Calculated properties

We ran r2SCAN on tetragonal W$_{2}$MnNi$_{9}$ in P4/mmm and found that its formation enthalpy is -0.02 eV atom⁻¹. When tetragonal La$_{4}$Au$_{3}$Sb$_{8}$ in P-4m2 is calculated with r2SCAN+rVV10, the V/N is 27.4 Å3/atom. When tetragonal Fe$_{2}$IrGa in P4/mmm is calculated with r2SCAN, the Fe 3d orbital occupancy per atom is 6.6, the band center ε_3d − E$_{F}$ of occupied Fe states is -3.11 eV, the Ir 5d orbital occupancy per atom is 8.1, the band center ε_5d − E$_{F}$ of occupied Ir states is -3.27 eV, the Ga 4s orbital occupancy per atom is 1.3 and the band center ε_4s − E$_{F}$ of occupied Ga states is -7.83 eV. When hexagonal Sc$_{2}$InN in P6$_{3}$/mmc is calculated with r2SCAN, the Fermi-level DOS projected onto Sc 3d orbitals (per eV per Sc atom) is 0.86, the Fermi-level DOS projected onto In 5s orbitals (per eV per In atom) is 0.042, the Fermi-level DOS projected onto In 5p orbitals (per eV per In atom) is 0.28 and the Fermi-level DOS projected onto N 2p orbitals (per eV per N atom) is 0.029. When orthorhombic V$_{5}$WMn$_{6}$ in Cmmm is calculated with r2SCAN, the plasma frequency ω$_{p}$ is 4.17 eV, the rms electron group velocity at E$_{F}$ is 3.57 ×10⁵ m/s, the bulk resistivity × electron mean free path is 11.1 ×10⁻¹⁶ Ω m², the minimum plasma frequency is 4.05 eV, the max. plasma freq. is 4.27 eV and the ρλ product along the best axis is 10.7 ×10⁻¹⁶ Ω m². When monoclinic ordered VI$_{1.5}$Br$_{1.5}$ in Pm is calculated with r2SCAN+U+rVV10, the effective electron mass at 17° to the ab-plane normal is 3.5 mₑ, the electron effective mass in a direction tilted 17 degrees from the a axis is 4.4 mₑ and the electron mass parallel to the b-axis is 15 mₑ. We ran r2SCAN on hexagonal AmIrIn in P-62m and found that its Am 6d orbital occupancy per atom is 2.1, its band center ε_6d − E$_{F}$ of occupied Am states is -2.94 eV, its Am 5f orbital occupancy per atom is 6.6, its band center ε_5f − E$_{F}$ of occupied Am states is -0.63 eV, its Ir 5d orbital occupancy per atom is 8.1 and its band center ε_5d − E$_{F}$ of occupied Ir states is -2.32 eV. When trigonal NiHfTeO$_{6}$ in P-31c is calculated with r2SCAN+U, the formation enthalpy is -1.98 eV atom⁻¹. When Na2Mg2IO6 in C2/m is calculated with r2SCAN, the theoretical electronic band gap is 0.00 eV. When rhombohedral V$_{2}$IrC in R-3m is calculated with r2SCAN, the density of states at the Fermi level is 0.75 per eV per atom. When Ag2PO4 in Fddd is calculated with r2SCAN, the principal EFG component V$_{zz}$ at the Ag site is -2.94 ×10²¹ V/m², the η of the EFG at Ag is 0.69, the principal EFG component V$_{zz}$ at the P site is 0.31 ×10²¹ V/m², the η of the EFG at P is 0.02, the principal EFG component V$_{zz}$ at the O site is -7.63 ×10²¹ V/m² and the η of the EFG at O is 0.91. When tetragonal LaRh$_{4}$Sn$_{6}$ in I-42m is calculated with r2SCAN, the optical dielectric constant (real part, 633 nm) is 15 and the imaginary part of the dielectric function at 633 nm is 21. When ilmenite CdTiO3 in R-3 is calculated with r2SCAN, the B/G is 3.02, the longitudinal elastic wave velocity (v$_{l}$) is 6.49 km/s, the transverse sound velocity is 3.11 km/s, the mean sound speed is 3.50 km/s, the Θ$_{D}$ is 457 K and the lower limit of lattice thermal conductivity is 1.4 W m⁻¹ K⁻¹. Measurements on it find a longitudinal speed of sound of 6.49 km/s (ilmenite structure, polycrystal) and a transverse speed of sound of 3.23 km/s (ilmenite structure, polycrystal). When MgPtSi in Pnma is calculated with r2SCAN, the theoretical electronic band gap is 0.00 eV. In experiments on MgPtSi (phase not stated), the band gap is 0 eV (a metal, no gap). When RaHCl in P4/nmm is calculated with r2SCAN+rVV10, the energy above the convex hull is 0.0 meV/atom, the cohesive energy of the solid is 3.60 eV atom⁻¹, the ρ$_{calc}$ is 5.81 g cm⁻³ and the formation energy per atom including spin-orbit coupling is -1.828 eV atom⁻¹. When monoclinic VNi$_{6}$Pt$_{2}$ in C2/m is calculated with r2SCAN, the plasma frequency ω$_{p}$ is 3.73 eV, the rms electron group velocity at E$_{F}$ is 2.66 ×10⁵ m/s, the bulk resistivity × electron mean free path is 10.9 ×10⁻¹⁶ Ω m², the minimum plasma frequency is 3.32 eV, the max. plasma freq. is 4.03 eV and the ρλ product along the best axis is 9.63 ×10⁻¹⁶ Ω m². When NbVS4 in Cmm2 is calculated with r2SCAN+rVV10 (remark: elastically unstable), the ρ$_{calc}$ is 3.96 g cm⁻³. When LiVCl3 in C2/m is calculated with r2SCAN+U, the V 3d orbital occupancy per atom is 3.6, the centre of gravity of the occupied V 3d states with respect to the top of the valence band is -0.80 eV, the Cl 3p orbital occupancy per atom is 5.6 and the centre of gravity of the occupied Cl 3p states with respect to the top of the valence band is -3.67 eV. When triclinic Ni$_{3}$OF$_{5}$ in P1 is calculated with r2SCAN+U, the formation enthalpy is -1.99 eV atom⁻¹. When monoclinic LiZnH$_{3}$ in P2$_{1}$/m is calculated with r2SCAN+rVV10 shifted to the HSE06 gap, the long-wavelength index of refraction is 1.93, the high-frequency dielectric constant ε$_{∞}$ is 3.72, the n at 589 nm is 1.99, the Δn (long-wavelength limit) is 0.150, the birefringence Δn at 589 nm is 0.173 and the reciprocal dispersive power is 22. We ran r2SCAN on tetragonal PaNiBN in P4/nmm and found that its Fermi-level DOS projected onto Pa 6d orbitals (per eV per Pa atom) is 0.19, its Fermi-level DOS projected onto Pa 5f orbitals (per eV per Pa atom) is 0.66, its Fermi-level DOS projected onto Ni 3d orbitals (per eV per Ni atom) is 0.24, its Fermi-level DOS projected onto B 2p orbitals (per eV per B atom) is 0.12 and its Fermi-level DOS projected onto N 2p orbitals (per eV per N atom) is 0.024. When tetragonal Zr$_{4}$IrCu in I422 is calculated with r2SCAN, the interband contribution to ε$_{2}$ at 0.5 eV is 139, the interband contribution to ε$_{2}$ at 0.75 eV is 81, the interband contribution to ε$_{2}$ at 1 eV is 52, the interband contribution to ε$_{2}$ at 1.25 eV is 38, the interband contribution to ε$_{2}$ at 1.5 eV is 30 and the interband contribution to ε$_{2}$ at 2 eV is 20. When triclinic C$_{14}$H$_{9}$ClN$_{2}$O$_{2}$S in P-1 is calculated with r2SCAN with spin–orbit coupling, the r2SCAN-calculated gap including spin-orbit effects is 2.25 eV. We ran r2SCAN+rVV10 on orthorhombic Hg$_{2}$TeI in Ima2 and found that its density of states at the Fermi level is 0.091 per eV per atom.